Computed values

Q: What does r²SCAN give for FeB-type YbCu?
A: The resistivity times mean free path along worst axis is 22.3 ×10⁻¹⁶ Ω m².